Simulation summary

r2SCAN meta-GGA gives the Sb_Ta defect in B1 TaC (1 out of 27) a lattice constant a of 4.474 Å, a mean distance from the doped site to its 6 nearest neighbours of 2.244 Å and a change in volume per atom of 0.821 %.